Formula & Symmetry & Case & Method & Lowest optical phonon frequency at Γ (imaginary shown as negative) [cm^-1] \\
\hline
GaAlAsSb & R3m, rhombohedral & (0001) in-plane biaxial strain of -2% & PET-MAD-S 1.6+D3(BJ) (machine-learned potential) & 58.27 \\